Simulation summary

Q: What does r²SCAN give for orthorhombic CsGaTiO4 (space group Pna2_1)?
A: The theoretical band gap is 5.04 eV.

Task: estimate the HSE06 result for monoclinic ordered Hg0.5Cd0.5As2 (space group Pc).
Answer: theoretical band gap 1.27 eV

Q: What does HSE06 give for orthorhombic ZnGeN2 (space group Pna2_1)?
A: The theoretical band gap is 3.21 eV.
Experiment gives ZnGeN2 (Pna21) a band gap of 3.3 eV (orthorhombic, direct).

Q: What does r2SCANh give for orthorhombic Li2CuSnBS5 (space group C222_1)?
A: The theoretical band gap is 2.42 eV.

Task: estimate the HSE06+D3 result for orthorhombic ordered Cs1.5K0.5WS4 (space group Pbcn).
Answer: theoretical band gap 2.92 eV

Task: estimate the HSE06 result for orthorhombic MgZn2Cl6 (space group Pmmn).
Answer: theoretical band gap 5.63 eV

Q: What does r²SCAN give for CaMg(CO3)2 (space group Pnnm)?
A: The theoretical band gap is 5.21 eV.

Task: estimate the G0W0 with spin-orbit coupling result for Zn2BeTe3 (space group Cmc21).
Answer: theoretical band gap 2.78 eV